Calculations on an O atom (bonded to 2 In, 1 Ga and 1 Zn at 2.04 to 2.16 Å) in a-InGaZnO4 obtained at a quenching rate of 270 K ps⁻¹ (defect-free, quenched sample 1) with HSE06 on r2SCAN geometries (remark: such values missed their lab check; a learned potential made the glass) yield a ¹⁷O quadrupole coupling C_Q (eQV_zz/h) of -1.84 MHz.